DFT results

According to HSE06 with r2SCAN's spin-orbit shift, a SnSb₂Te₄/Sb₂Te₃ van der Waals heterostructure has a theoretical band gap Eg of the bottom layer of 0.718 eV and a theoretical band gap Eg of the top layer of 0.585 eV.

At the HSE06 with r2SCAN's spin-orbit shift level, HfSeS on MoO3 (remark: unreliable, as it has next to no gap) shows a theoretical band gap Eg of the bottom layer of 3.04 eV and a theoretical band gap Eg of the top layer of 1.41 eV.